Simulation summary

AlMeCl2 adsorbed on amorphous SiO2 with 4.1 OH per nm² (intact molecule, surface coverage 0.69 nm^-2) was studied in RPBE-D3//r²SCAN+rVV10 (remark: the same calculation in r2SCAN+rVV10 missed its lab check; one small patch, and a learned potential made the glass; counts from the monomer, though the vapour can be largely dimers; the surface is metastable, as it has a lower form), where its energy of adsorption, negative when adsorption is favorable equals -1.42 eV.